First-principles data

Crystal	Space group	System	Method	Average DOS within approximately ±0.2 eV of the Fermi level [states/eV per atom]
tetragonal ScMgBiSb	P4/nmm, no. 129	fixed LaMgBiSb cell	DFT-PBE	0.622